| crystal | symmetry | functional | remark | net magnetization [μB per atom] |
|---|---|---|---|---|
| Cd2Si2As3P | C2 | r2SCAN | - | 0.0 |
| Ba2S3 | I41md | vdW-DF-cx | - | 0.0 |
| SbAsTe₃ | #62 | r2SCAN+D4 | - | 0.0 |
| Zr₅Se | #12 | r2SCAN | - | 0.0 |
| Mg₂SnO₄ (magnesium orthostannate) | #91 | r2SCAN | - | 0.0 |
| huntite-type thulium aluminium borate | - | r2SCAN+rVV10 | 4f moments left out | 0.0 |
| Tm3Mg2Al | P-3m1 | r2SCAN | 4f moments left out | 0.0 |
| Ti₃MoB₄ | #38 | r2SCAN | - | 0.0 |
| NiWO4 | P2/c | r2SCAN | - | 0.0 |
| K₂₄Ag₇InF₄₈ | #2 | r2SCAN | the magnetic order is undecided | 0.1 |
| Sc2VAl3 | R-3m | PBEsol | the magnetic order is undecided | 0.2 |
| Sc12ZrAl3 | P-6m2 | r2SCAN | the magnetic order is undecided | 0.0 |
| La3MgN | Pm-3m | r2SCAN+rVV10 | - | 0.0 |
| Nb₆Mo₅Os | #71 | r2SCAN | - | 0.0 |
| Sr₇CoMn₄Sb₄O₂₄ | #1 | HSE06 | - | 0.3 |
| AlSb | F-43m | r2SCAN+rVV10 | - | 0.0 |
| Fe₅Pt₄ | #139 | r2SCAN | - | 1.9 |
| Cd₂ZnS₃ | #44 | r2SCAN | - | 0.0 |
| Ga4AsP3 | P-43m | r2SCAN | - | 0.0 |
| Hf3ZrC2 | R-3m | r2SCAN+rVV10 | - | 0.0 |
| ordered PbZr₀.₂Ti₀.₈O₃ | #35 | r2SCAN+rVV10 | - | 0.0 |
| Cd4TeSe3 | I-42m | r2SCAN | - | 0.0 |
| Tb₅Ag₂Bi | #140 | r2SCAN | 4f moments left out | 0.0 |
| MgMn4O8 | Imm2 | HSE06 | - | 0.0 |